First-principles data

r²SCAN+rVV10 predicts that a surface Ru atom (bonded to H and 9 Ru, and to C of the adsorbate; 0.1 Å above the adsorbate-free surface's top heavy atom; one of 2 alike) beside reacted SiH3(NEt2) (split into C4H10NSi (on Ru) and 3 × H (on Ru)) on Ru(0001) (clean surface) (coverage 0.99 per nm²) (remark: other products may be lower) has a r(Ru-H) of 1.88 Å, a shortest Ru–Ru bond of 2.61 Å, a max. Ru-Ru bond distance of 2.81 Å and a Ru–C bond length to the adsorbate of 2.16 Å.